Simulation summary

1. H atom loss on electron ionization of gaseous C2H5F leaving a rearranged CH2FCH2⁺ cation and 2 free electrons, parent molecule: fluoroethane: B2GP-PLYP-D3(BJ)//ωB97X-D3(BJ) (remark: this method's mean absolute error is over its lab check's limit) thermochemical threshold energy at 0 K 11.97 eV
2. surface reaction NH3(ads) + F(ads) → NH2(ads) + HF(ads) on Mo(321) bearing 7.2 preadsorbed F per nm², lateral cell area: 1.11 nm²: r²SCAN+rVV10//rev-vdW-DF2 (remark: not checked against measurements; an adsorbed state may be short-lived) reaction energy (each species adsorbed separately) 1.09 eV